DFT results

With r2SCAN+U, we obtain for BaFeAlO4 (Pm) a magnetic moment per atom of 0.00 μ_B/atom.